r2SCAN-D4//ωB97X-D3(BJ) predicts that the reactant complex of the gas-phase oxidative addition RhCl(PF3) + NH3 → RhH(NH2)Cl(PF3) (triplet) (remark: not checked against measurements) has an enthalpy at 298 K with respect to the infinitely separated reactants of -101.2 kJ/mol.
PW6B95-D3(BJ)//ωB97X-D3(BJ) gives the gas-phase TiBr4 + AlH3 ligand-exchange product complex before dissociation into TiHBr3 and AlH2Br (total electron spin 0) (remark: not checked against measurements) an enthalpy at 298 K with respect to the infinitely separated reactants of -87.8 kJ/mol.
ωB97M-V//ωB97X-D3(BJ) predicts that the reactant complex of the gas-phase oxidative addition Ir(MeCp) + SiH2Cl2 → Ir(SiH2Cl)(MeCp)Cl (triplet multiplicity) (remark: not checked against measurements; strong spin-orbit coupling is left out) has an enthalpy at 298 K with respect to the infinitely separated reactants of -15.2 kJ/mol.
r2SCAN-D4//ωB97X-D3(BJ) predicts that the pre-reaction adduct for gas-phase formation of Si(OCH3)2(CH2CH2CH3)(OSiH2OSiH2OH) and CH3OH from Si(OCH3)3(CH2CH2CH3) and HOSiH2OSiH2OH (singlet; path: proton relay through the neighboring OH; second reactant: a molecular model of a pair of neighbouring silanols; surface modeled: silica) (remark: not checked against measurements) has an enthalpy at 298 K with respect to the infinitely separated reactants of -60.7 kJ/mol.
ωB97M-V//ωB97X-D3(BJ) predicts that the product complex of the gas-phase ligand exchange Ru(acac)2(CO)2 + Si2H6 → RuH(acac)(CO)2 + CH3C(O)CHC(CH3)OSiH2SiH3 (singlet; acac: acetylacetonate) (remark: not checked against measurements) has an enthalpy at 298 K with respect to the infinitely separated reactants of -29.7 kJ/mol.
PBE0-D3(BJ)//ωB97X-D3(BJ) predicts that the gas-phase AlF3 + Zn(C2H5)2 ligand-exchange product complex before dissociation into Al(C2H5)F2 and Zn(C2H5)F (total electron spin 0) (remark: not checked against measurements) has an enthalpy at 298 K with respect to the infinitely separated reactants of -129.7 kJ/mol.
PBE0-D3(BJ)//ωB97X-D3(BJ) predicts that an intermediate in the gas-phase ligand-exchange reaction TiBr4 + Al(C2H5)3 → Ti(C2H5)Br3 + Al(C2H5)2Br (in the singlet state, with the new bonds and those yet to be cleaved) (remark: not checked against measurements) has an enthalpy at 298 K with respect to the infinitely separated reactants of -54.2 kJ/mol.
PW6B95-D3(BJ)//ωB97X-D3(BJ) gives the reactant complex of the gas-phase abstraction Ir(acac)(CO)2 + OH → Ir(CH3C(O)CHC(CH2)O)(CO)2 + H2O (doublet; acac: acetylacetonate) (remark: not checked against measurements) an enthalpy at 298 K with respect to the infinitely separated reactants of -97.0 kJ/mol.
PBE0-D3(BJ)//ωB97X-D3(BJ) predicts that an intermediate in the gas-phase ligand-exchange reaction ZrCl4 + Al(C2H5)3 → Zr(C2H5)Cl3 + Al(C2H5)2Cl (in the singlet state, with the new bonds and those yet to be cleaved) (remark: not checked against measurements) has an enthalpy at 298 K with respect to the infinitely separated reactants of -90.0 kJ/mol.
r2SCAN-D4//ωB97X-D3(BJ) gives the product complex of the gas-phase reaction MoO2Br2 + Si(OCH3)(OSiH3)3 → MoO2(OSi(OSiH3)3)Br + CH3Br (singlet; second reactant: a molecular model of a methoxy group; surface modeled: silica) (remark: not checked against measurements) an enthalpy at 298 K with respect to the infinitely separated reactants of -50.5 kJ/mol.
ωB97M-V//ωB97X-D3(BJ) predicts that the gas-phase RhCl(CO)2 + SiH2Cl2 ligand-exchange product complex before dissociation into RhH(CO)2 and SiHCl3 (total electron spin 0) (remark: not checked against measurements) has an enthalpy at 298 K with respect to the infinitely separated reactants of -111.5 kJ/mol.
ωB97M-V//ωB97X-D3(BJ) gives the gas-phase complex formed between RuOF4 and CH3OH prior to the addition step that gives Ru(CH3O)(OH)F4 (total electron spin 0) (remark: not checked against measurements) an enthalpy at 298 K with respect to the infinitely separated reactants of -44.9 kJ/mol.
PW6B95-D3(BJ)//ωB97X-D3(BJ) predicts that the gas-phase complex formed between HfCl4 and SiH3NHSiH3 before they react to yield Hf(N(SiH3)2)Cl3 and HCl (singlet; second reactant: a molecular model of an imide bridge; surface modeled: silicon nitride) (remark: not checked against measurements) has an enthalpy at 298 K with respect to the infinitely separated reactants of -63.3 kJ/mol.
r2SCAN-D4//ωB97X-D3(BJ) gives the entrance-channel complex of the gas-phase MoOF4 + CH3 → MoOF3 + CH3F abstraction (doublet state) (remark: not checked against measurements) an enthalpy at 298 K with respect to the infinitely separated reactants of -22.4 kJ/mol.
ωB97M-V//ωB97X-D3(BJ) predicts that a reaction intermediate (SiH2Cl2 + SiH2 → SiH3SiHCl2, insertion, gas phase) (singlet state, off-pathway, with both old and new bonds present) (remark: not checked against measurements) has an enthalpy at 298 K with respect to the infinitely separated reactants of -73.4 kJ/mol.
r2SCAN-D4//ωB97X-D3(BJ) gives the entrance-channel complex of the gas-phase Rh(CH2CHCH2)3 + Al(C2H5)3 → Rh(CH2CHCH2)2(C2H5) + Al(CH2CHCH2)(C2H5)2 exchange reaction (total electron spin 0) (remark: not checked against measurements) an enthalpy at 298 K with respect to the infinitely separated reactants of -23.5 kJ/mol.
ωB97M-V//ωB97X-D3(BJ) gives the reactant complex of the gas-phase reaction HfCp2Cl2 + Si(OH)(NH2)3 → Hf(OSi(NH2)3)Cp2Cl + HCl (singlet; second reactant: a molecular model of a silanol on nitride; surface modeled: silicon nitride) (remark: not checked against measurements) an enthalpy at 298 K with respect to the infinitely separated reactants of -35.7 kJ/mol.
r2SCAN-D4//ωB97X-D3(BJ) predicts that the gas-phase NbF5 + Al(C2H5)3 ligand-exchange product complex before dissociation into Nb(C2H5)F4 and Al(C2H5)2F (total electron spin 0) (remark: not checked against measurements) has an enthalpy at 298 K with respect to the infinitely separated reactants of -174.2 kJ/mol.
ωB97M-V//ωB97X-D3(BJ) predicts that the gas-phase H + RuCl2(CO)3 abstraction product complex before dissociation into RuCl(CO)3 and HCl (doublet state) (remark: not checked against measurements) has an enthalpy at 298 K with respect to the infinitely separated reactants of -186.4 kJ/mol.
r2SCAN-D4//ωB97X-D3(BJ) predicts that an intermediate of the gas-phase ligand exchange Ir(acac)(CO)2 + SiH2Cl2 → IrH(CO)2 + SiHCl2OC(CH3)(CHC(CH3)(O)) (singlet, whose only reacting bonds are the old Ir-O and the new Ir-H, off the path; acac: acetylacetonate) (remark: not checked against measurements) has an enthalpy at 298 K with respect to the infinitely separated reactants of -48.0 kJ/mol.
PW6B95-D3(BJ)//ωB97X-D3(BJ) predicts that an intermediate of the gas-phase ligand exchange Mo(CH2CHCH2)Cp(CO)2 + AlH3 → MoHCp(CO)2 + AlH2(CH2CHCH2) (in the singlet state, with the new bonds and those yet to be cleaved) (remark: not checked against measurements) has an enthalpy at 298 K with respect to the infinitely separated reactants of -51.8 kJ/mol.
PW6B95-D3(BJ)//ωB97X-D3(BJ) gives the reactant complex of the gas-phase protolysis WH2Cp2 + HCl → WHCp2Cl + H2 (total electron spin 0) (remark: not checked against measurements) an enthalpy at 298 K with respect to the infinitely separated reactants of -33.5 kJ/mol.
r2SCAN-D4//ωB97X-D3(BJ) gives the reactant complex of the gas-phase abstraction MoO2I2 + H → MoO2I + HI (doublet) (remark: not checked against measurements) an enthalpy at 298 K with respect to the infinitely separated reactants of -57.2 kJ/mol.
PW6B95-D3(BJ)//ωB97X-D3(BJ) predicts that the reactant complex of the gas-phase addition MoOF4 + CH3OH → Mo(CH3O)(OH)F4 (singlet) (remark: not checked against measurements) has an enthalpy at 298 K with respect to the infinitely separated reactants of -29.7 kJ/mol.